Calculated properties

tetragonal PbTe₂ (I4/mcm), [110], [001] shear strain component = +4.5% by r2SCAN meta-GGA -> mean distance to the nearest neighbour 2.961 Å, shortest distance from Pb to its first shell of neighbours 3.328 Å, longest distance from Pb to its first shell of neighbours 3.484 Å
Hf3Ru2Fe (P4/mmm) by MACE-MPA-0 (machine-learned potential) -> elastic constant C44 69.11 GPa, Poisson's ratio (Hill average) 0.298, longitudinal speed of sound in a polycrystal 4.747 km/s, transverse speed of sound in a polycrystal 2.547 km/s, elastic Debye temperature 332.4 K